Q: What does PBE+U give for hexagonal Ho₂Gd₃Sn₃ (space group P6₃/mcm)?
A: The cell volume per atom is 29.1 A^3/atom.

Q: What does LDA give for orthorhombic TaMoCo₄Ni₂ (space group Amm2) (-0.8% equibiaxial strain in (010))?
A: The cell volume per atom is 11.0 A^3/atom.

Q: What does PBE give for Pb2Ge2C (space group Cm)?
A: The cell volume per atom is 24.0 A^3/atom.

Q: What does revTPSS give for BAlAs2 (space group Pmn21)?
A: The cell volume per atom is 17.9 A^3/atom.